{"compound": "CoPtSi4", "space_group": "P4/mmm", "system": "at 9 GPa", "method": "DFT (r2SCAN)", "change in volume [%]": -4.470}